Computed values

We ran r2SCAN on barium zinc niobium oxide (Ba3ZnNb2O9) (P-3m1, #164) and found that its electronic part of the relative permittivity (ε_el) is 4.73, its frequency of the lowest Γ-point optical mode is 96 cm-1, its maximum phonon frequency ω_max at Γ (with NAC) is 787 cm-1 and its mean wavenumber of the polar vibrational modes is 146 cm-1.
When GaGeSiAs (R3m, #160) is calculated with r2SCAN, the net magnetic moment μ is 0.00 Bohr magnetons per atom.
We ran r2SCAN on RePS (P21/c) and found that its formation energy per atom is -0.45 eV/atom.
When ReB2C (C2/m, #12) is calculated with r2SCAN (remark: the magnetic order is undecided), the net magnetic moment μ is 0.14 Bohr magnetons per atom.
We ran r2SCAN on Cs2K7O3I3 (P4/mmm, #123) and found that its total (electronic + ionic) dielectric constant is 10.5.
We ran Boltzmann transport with scattering in proportion to the density of states (r²SCAN's bands fitted to HSE06's, with spin-orbit coupling) on CsSbO2 (C2/c, #15) (temperature: 300, bands: hse06, doping: 19) and found that its Seebeck coefficient α at 300 K for 10¹⁹ cm⁻³ electron doping with relaxation time τ ∝ 1/DOS is -288 μV/K and its thermoelectric power for 10¹⁹ holes/cm³ at 300 K in the DOS scattering model is 513 μV/K.
When CaPb2As2 (P-3m1) is calculated with r²SCAN+rVV10, the mass per unit volume is 6.92 g/cm³, the energy relative to competing phases is 8 meV atom⁻¹, the atomisation energy per atom is 3.55 eV/atom and the N(E_F) is 0.02 per eV per atom.
We ran HSE06 with spin-orbit coupling on ThP2 (Pnma) and found that its E_inv (HSE06, negative for inverted bands) is -0.09 eV, its HSE06+SOC band gap is 0.00 eV and its topologically nontrivial band gap calculated with HSE06 is 0.00 eV.